Calculated properties

Task: estimate the HSE03 result for Ba3Zr2O7 (I4/mmm).
Answer: calculated max. energy gap near E_F 4.439 eV and calculated occupied-unoccupied gap 4.439 eV

Q: What does PBE+D3(BJ) give for Ge substituting for Al in InAlPAs (R3m) (1 in 7)?
A: The calculated max. energy gap near E_F is 0.838 eV and the calculated occupied-unoccupied gap is 0.000 eV.